{"compound": "Ruddlesden-Popper Ba3Zr2S7(100)", "space_group": "I4/mmm, no. 139", "system": "outermost layer Ba3Zr2S7, subsurface Ba3Zr2S7", "method": "r2SCAN+rVV10", "outward displacement of the outermost Ba atoms relative to the slab centre [Å]": -0.46, "outward displacement of the outermost Zr atoms relative to the slab centre [Å]": -0.11}
{"compound": "Hg4Se3S", "space_group": "Pmn21", "system": "(010) surface, ending in Hg2SeS over Hg2Se2", "method": "r2SCAN+rVV10", "outward displacement of the outermost Hg atoms relative to the slab centre [Å]": -0.68, "outward displacement of the outermost S atoms relative to the slab centre [Å]": 0.18, "outward displacement of the outermost Se atoms relative to the slab centre [Å]": 0.29}
{"compound": "Ba3GeO5(101)", "space_group": "I4/mcm, no. 140", "system": "outermost layer half a layer of O, subsurface O and Ba", "method": "DFT (r2SCAN)", "outward displacement of the outermost O atoms relative to the slab centre [Å]": -0.43}
{"compound": "Zn2MoO4(TeO3)", "space_group": "P2_1, no. 4", "system": "(101)-oriented surface, outermost layer O, subsurface OTe, MoO, 2 O, ZnO2 and Zn", "method": "DFT (r2SCAN)", "outward displacement of the outermost O atoms relative to the slab centre [Å]": -0.31}
{"compound": "SrCoGa4(101)", "space_group": "Pmma, no. 51", "system": "outermost layer half a layer of Ga, subsurface Sr", "method": "DFT (r2SCAN)", "outward displacement of the outermost Ga atoms relative to the slab centre [Å]": -0.07}
{"compound": "Gd3CI3", "space_group": "P21/m", "system": "(001) surface, ending in 2 I over Gd", "method": "r2SCAN+rVV10", "outward displacement of the outermost I atoms relative to the slab centre [Å]": 0.05}
{"compound": "rock-salt titanium monocarbide(110)", "system": "outermost layer half a layer of TiC, subsurface TiC", "method": "DFT (r2SCAN)", "outward displacement of the outermost Ti atoms relative to the slab centre [Å]": -0.19, "outward displacement of the outermost C atoms relative to the slab centre [Å]": -0.13}
{"compound": "BaNiGe(001)", "space_group": "Pnma, no. 62", "system": "outermost layer Ba, subsurface Ge", "method": "DFT (r2SCAN)", "outward displacement of the outermost Ba atoms relative to the slab centre [Å]": -0.09}
{"compound": "HfCoP(001)", "space_group": "Pnma, no. 62", "system": "outermost layer Co, subsurface P", "method": "DFT (r2SCAN)", "outward displacement of the outermost Co atoms relative to the slab centre [Å]": -0.29}
{"compound": "NiRh2Se4(20-1)", "space_group": "C2/m, no. 12", "system": "outermost layer Se, subsurface Rh, Se and Ni", "method": "DFT (r2SCAN)", "outward displacement of the outermost Se atoms relative to the slab centre [Å]": -0.07}
{"compound": "Mg2Ir2Ge", "space_group": "Immm", "system": "(001) surface, ending in Mg over Ir2Ge", "method": "DFT (r2SCAN)", "outward displacement of the outermost Mg atoms relative to the slab centre [Å]": -0.25}
{"compound": "tantalum(V) oxide (Ta2O5)", "space_group": "C2, no. 5", "system": "(001)-oriented surface, outermost layer O, subsurface Ta", "method": "DFT (r2SCAN)", "outward displacement of the outermost O atoms relative to the slab centre [Å]": -0.26}
{"compound": "SrAu2SiTe4(001)", "space_group": "I222, no. 23", "system": "outermost layer 2 Te, subsurface SrAu2Si", "method": "r2SCAN+rVV10", "outward displacement of the outermost Te atoms relative to the slab centre [Å]": 0.03}
{"compound": "diopside (calcium magnesium metasilicate)", "space_group": "C2/c, no. 15", "system": "(001)-oriented surface, outermost layer half a layer of O, subsurface O", "method": "DFT (r2SCAN)", "outward displacement of the outermost O atoms relative to the slab centre [Å]": -0.45}
{"compound": "alpha-C2SH (Ca2SiO3(OH)2)", "system": "(001)-oriented surface, outermost layer half a layer of O, subsurface H, O, Si, Ca, 2 O and H", "method": "DFT (r2SCAN)", "outward displacement of the outermost O atoms relative to the slab centre [Å]": -1.45}
{"compound": "Pt3In7(111)", "space_group": "Im-3m, no. 229", "system": "outermost layer In, subsurface Pt3In3", "method": "DFT (r2SCAN)", "outward displacement of the outermost In atoms relative to the slab centre [Å]": -0.35}
{"compound": "CaNiPt(101)", "space_group": "Imma, no. 74", "system": "outermost layer half a layer of Ni, subsurface Ca", "method": "DFT (r2SCAN)", "outward displacement of the outermost Ni atoms relative to the slab centre [Å]": -0.24}
{"compound": "U2Ir2Sn(100)", "space_group": "P4/mbm, no. 127", "system": "outermost layer half a layer of Sn, subsurface Ir", "method": "DFT (r2SCAN)", "outward displacement of the outermost Sn atoms relative to the slab centre [Å]": -0.15}
{"compound": "C6H12Cl2GeSe2(110)", "space_group": "Cmc2_1, no. 36", "system": "outermost layer H, subsurface Ge", "method": "r2SCAN+rVV10", "outward displacement of the outermost H atoms relative to the slab centre [Å]": 0.09}
{"compound": "Bi2GeO5(310)", "space_group": "Cmc2_1, no. 36", "system": "outermost layer O, subsurface O", "method": "DFT (r2SCAN)", "outward displacement of the outermost O atoms relative to the slab centre [Å]": -0.44}
{"compound": "uranium oxyselenide (UOSe)", "space_group": "P4/nmm, no. 129", "system": "(001)-oriented surface, outermost layer Se, subsurface U", "method": "DFT (r2SCAN)", "outward displacement of the outermost Se atoms relative to the slab centre [Å]": 0.08}
{"compound": "Rb2TeSe2", "space_group": "Cmc21", "system": "(010) surface, ending in Te over 2 Se", "method": "r2SCAN+rVV10", "outward displacement of the outermost Te atoms relative to the slab centre [Å]": 0.15}
{"compound": "WCoB(210)", "space_group": "Pnma, no. 62", "system": "outermost layer B, subsurface W", "method": "DFT (r2SCAN)", "outward displacement of the outermost B atoms relative to the slab centre [Å]": -0.10}
{"compound": "Cd2ZnSe3", "space_group": "Imm2", "system": "(100) surface, ending in Cd2ZnSe3 over Cd2ZnSe3", "method": "r2SCAN+rVV10", "outward displacement of the outermost Zn atoms relative to the slab centre [Å]": -0.56, "outward displacement of the outermost Cd atoms relative to the slab centre [Å]": -0.48}